First-principles data

At the a mean-field microkinetic model on r2SCAN+rVV10//rev-vdW-DF2 (worse than guessing on published processes) level, thermal ALD of CoSi2 on Si-terminated CoSi2(111) from CoCl2, then SiHCl3, then H2 (doses: 10 Pa for 2 s then 100 Pa for 10 s then 100 Pa for 10 s, with 5 s purges) (remark: this model missed its lab check; growth from the precursor alone may be false; some by-products' volatility is assumed; saturation is unsure, as dense layers rebuild the surface; self-limited growth, off the film's composition; the amount may depend on the film's assumed reach) shows a net per-cycle Co growth at 400 °C of 4.8 atoms/nm² and a net per-cycle Si growth at 400 °C of 4.9 atoms/nm².
At the a mean-field microkinetic model on rev-vdW-DF2 (worse than guessing on published processes) level, thermal atomic layer deposition of CoSi from Co(CO)₃(NO) followed by SiH₃Cl on the mixed Co/Si-terminated CoSi(100) surface (doses: 10 Pa for 2 s then 100 Pa for 10 s, with 5 s purges) (remark: this model missed its lab check; growth from the precursor alone may be false; the model has no sink for the precursor's carbon, so any that stays limits growth; some by-products' volatility is assumed; saturation is unsure, as dense layers rebuild the surface; self-limited growth, off the film's composition, with solid SiO2 favoured; the amount may depend on the film's assumed reach; the precursor alone deposits more if its residues can form a compound; growth that counts as self-limited may still rise with the dose) shows a net per-cycle Co growth at 300 °C of 8.0 atoms/nm² and a net per-cycle Si growth at 300 °C of 16 atoms/nm².
According to a mean-field microkinetic model on optB88-vdW//rev-vdW-DF2 (worse than guessing on published processes), three-step thermal ALD of Co on the Co(0001) surface with sequential Co₂(CO)₈, NH₃ and H₂ exposures (doses: 10 Pa for 2 s then 100 Pa for 10 s then 100 Pa for 10 s, with 5 s purges) (remark: this model missed its lab check; the model has no sink for the precursor's carbon, so any that stays limits growth; unlimited, CVD-like growth from an endless supply of gas) has a net per-cycle Co growth at 300 °C of 170000 atoms/nm² and a net per-cycle Co growth at 400 °C of 160000 atoms/nm².